{"formula": "chalcopyrite Ga0.5Al0.5As", "xc": "a search for surface states (r²SCAN)", "remark": "may differ on a face or cut of like energy", "computed energy depth to which empty surface states extend into the bandgap [eV]": 0.48, "computed band gap narrowing due to occupied surface states [eV]": 0.00, "computed portion of the bandgap spanned by surface states [eV]": 0.48}
{"formula": "Cu8SiS6", "sg": "Pmn21", "xc": "a search for surface states (r²SCAN)", "computed energy depth to which empty surface states extend into the bandgap [eV]": 0.00, "computed band gap narrowing due to occupied surface states [eV]": 0.07, "computed portion of the bandgap spanned by surface states [eV]": 0.07}
{"formula": "orthorhombic Be3TeSe2", "sg": "Imm2, No. 44", "xc": "a search for surface states (r²SCAN+rVV10)", "remark": "may differ on a face or cut of like energy", "computed energy depth to which empty surface states extend into the bandgap [eV]": 0.21, "computed band gap narrowing due to occupied surface states [eV]": 0.00, "computed portion of the bandgap spanned by surface states [eV]": 0.21}
{"formula": "trigonal Ba2(SO4)2·H2O", "sg": "P3121, No. 152", "xc": "a search for surface states (r²SCAN)", "remark": "may differ on a face or cut of like energy", "computed energy depth to which empty surface states extend into the bandgap [eV]": 0.01, "computed band gap narrowing due to occupied surface states [eV]": 0.61, "computed portion of the bandgap spanned by surface states [eV]": 0.61}
{"formula": "monoclinic ordered Cd0.5Zn0.5Te0.25Se0.75", "sg": "C2, No. 5", "xc": "a search for surface states (r²SCAN+rVV10)", "remark": "may differ on a face or cut of like energy", "computed energy depth to which empty surface states extend into the bandgap [eV]": 0.00, "computed band gap narrowing due to occupied surface states [eV]": 0.00, "computed portion of the bandgap spanned by surface states [eV]": 0.00}
{"formula": "triclinic AgCuMgSiTe3Se", "sg": "P1, No. 1", "xc": "a search for surface states (r²SCAN+rVV10)", "remark": "may differ on a face or cut of like energy; a learned potential puts a cut that couldn't be used 0.06 J/m² lower", "computed energy depth to which empty surface states extend into the bandgap [eV]": 0.35, "computed band gap narrowing due to occupied surface states [eV]": 0.15, "computed portion of the bandgap spanned by surface states [eV]": 0.50}
{"formula": "chalcopyrite MgSiAs2", "sg": "I-42d", "xc": "a search for surface states (r²SCAN)", "remark": "may differ on a face or cut of like energy", "computed energy depth to which empty surface states extend into the bandgap [eV]": 0.43, "computed band gap narrowing due to occupied surface states [eV]": 0.00, "computed portion of the bandgap spanned by surface states [eV]": 0.43}
{"formula": "orthorhombic MgSiP2", "sg": "Pna21, No. 33", "xc": "a search for surface states (r²SCAN)", "remark": "may differ on a face or cut of like energy", "computed energy depth to which empty surface states extend into the bandgap [eV]": 0.31, "computed band gap narrowing due to occupied surface states [eV]": 0.00, "computed portion of the bandgap spanned by surface states [eV]": 0.31}
{"formula": "trigonal ordered Mg0.125Zn0.875O", "sg": "P3m1, No. 156", "xc": "a search for surface states (r²SCAN)", "remark": "may differ on a face or cut of like energy", "computed energy depth to which empty surface states extend into the bandgap [eV]": 0.00, "computed band gap narrowing due to occupied surface states [eV]": 0.39, "computed portion of the bandgap spanned by surface states [eV]": 0.39}
{"formula": "rhombohedral Be2Ga5P5Se2", "sg": "R3m, No. 160", "xc": "a search for surface states (r²SCAN)", "remark": "may differ on a face or cut of like energy", "computed energy depth to which empty surface states extend into the bandgap [eV]": 0.48, "computed band gap narrowing due to occupied surface states [eV]": 0.00, "computed portion of the bandgap spanned by surface states [eV]": 0.48}
{"formula": "SrMgC4", "sg": "P42/nnm", "xc": "a search for surface states (r²SCAN)", "remark": "may differ on a face or cut of like energy", "computed energy depth to which empty surface states extend into the bandgap [eV]": 0.05, "computed band gap narrowing due to occupied surface states [eV]": 0.67, "computed portion of the bandgap spanned by surface states [eV]": 0.72}
{"formula": "Ag2CdGeTeSe3", "sg": "Cm", "xc": "a search for surface states (r²SCAN+rVV10)", "remark": "may differ on a face or cut of like energy; a learned potential puts a cut that couldn't be used 0.07 J/m² lower; a narrow gap among heavy atoms, without spin-orbit coupling", "computed energy depth to which empty surface states extend into the bandgap [eV]": 0.00, "computed band gap narrowing due to occupied surface states [eV]": 0.00, "computed portion of the bandgap spanned by surface states [eV]": 0.00}